Computed values

Sb at the Σ5 (210)[001] symmetric tilt grain boundary in bcc Mo, substituting on the most compressed Mo site, one solute atom per 0.89 nm² by DFT (r2SCAN) (remark: this method missed its lab check) → segregation energy ΔE_seg from a bulk Mo substitutional site (negative if bound) -0.17 eV
In at the coincidence interface of Mo(110) with TiN(001), one solute atom per 0.84 nm², matched at 12:10 surface cells, rotated by 26.2°, TiN strained by -1.9% and -4.1% by DFT (r2SCAN) (remark: not checked against measurements; an idealized interface, with no sites tried inside the TiN) → segregation energy at the most stable site, relative to a substitutional site in bulk Mo (negative = favorable segregation) -0.52 eV
Zn at the coincidence interface of Mo(110) with Si-terminated 3C-SiC(111), one solute atom per 0.84 nm², matched at 6:5 surface cells, rotated by 19.5°, SiC strained by 2.3% and 0.2% by DFT (PBEsol) (remark: not checked against measurements; an idealized interface, with no sites tried inside the SiC) → segregation energy at the most stable site, relative to a substitutional site in bulk Mo (negative = favorable segregation) -0.09 eV
Ru at the coincidence interface of Mo(110) with Ru(0001), substituting on the most compressed Mo site, one solute atom per 1.05 nm², matched at 15:16 surface cells, rotated by 24.7°, Ru strained by 3% and 0.9% by DFT (r2SCAN) (remark: not checked against measurements; an idealized interface, with no sites tried inside the Ru) → segregation energy ΔE_seg from a bulk Mo substitutional site (negative if bound) -0.38 eV
Al segregant at the N-terminated Mo(110)/WC-type TaN(0001) coincidence interface, substituting on the most compressed Mo site, one solute atom per 1.05 nm², matched at 15:14 surface cells, rotated by 0.4°, TaN strained by 1.4% and -0.7% by DFT (r2SCAN) (remark: not checked against measurements; an idealized interface, with no sites tried inside the TaN) → segregation energy ΔE_seg from a bulk Mo substitutional site (negative if bound) 0.43 eV